Simulation summary

When ordered Si0.5Sn0.5 (Fmmm) (-1.2% isotropic strain within the (010) plane) is calculated with DFT-PBEsol, the strain energy Es is 2.754 meV per atom and the mean in-plane stress σ∥ (positive = tensile) is -1.338 GPa.
We ran DFT (LDA) on SnSi2Ge3 (I-4m2) and found that its heat of formation is 0.07 eV/atom.
We ran DFT-PBEsol on clausthalite (lead monoselenide) and found that its incompressibility is 54 GPa. In the lab, it shows a bulk modulus of 47.7 GPa (cubic, from single-crystal elastic constants).
We ran PET-OMAD-S (machine-learned potential) on ordered ZnS0.5Se0.5 (P3m1) (+2.4% isotropic strain within the (0001) plane) and found that its strain energy Es is 9.883 meV per atom and its mean in-plane stress σ∥ (positive = tensile) is 3.091 GPa.
We ran DFT-PBE on Nb4BPTe2 (P-3m1) (+0.75% isotropic strain within the (0001) plane) and found that its near-Fermi-level density of states (DOS, window half-width ≈ 0.2 eV) is 0.567 states/eV per atom, its strain energy Es is 0.710 meV per atom and its mean in-plane stress σ∥ (positive = tensile) is 1.090 GPa.
We ran rSCAN on a 2D sheet of tin(II) oxide (uniaxially strained in-plane by +2%, normal to a shortest lattice vector) (remark: doubtful: it relaxed to a cell whose proportions differ from the given one's by over 8%) and found that its electron affinity χ is 2.81 eV.
We ran r2SCAN+rVV10 on AsAl3B2N6 (P3m1) (remark: doubtful) and found that its near-Fermi-level density of states (DOS, window half-width ≈ 0.4 eV) is 0.228 states/eV per atom.
When ordered Sc0.5Ga0.5N (R-3m) (+0.5% isotropic strain within the (0001) plane) is calculated with DFT-PBEsol, the lattice strain perpendicular to the (0001) planes is -0.241 %.
When ordered Hf0.5Zr0.5Mo2 (F-43m) (at p = 5 GPa) is calculated with DFT-PBE, the volume is 17.8 Å^3/atom.
When Sn2BiNbO6 (tin bismuth niobium oxide) (Amm2) is calculated with r2SCAN+rVV10, the volume is 16.2 Å^3/atom.
We ran DFT-PBEsol on SnSi7 (P3m1) (+1.2% uniaxial strain along [0001]) and found that its near-Fermi-level density of states (DOS, window half-width ≈ 0.2 eV) is 0.121 states/eV per atom, its strain energy Es is 1.648 meV per atom and its uniaxial tensile stress (negative in compression) is 2.026 GPa.
When GaAlSb2 (R3m) (-4.5% uniaxial strain along [11-20]) is calculated with DFT-PBE, the computed Eg (direct) is 0.270 eV.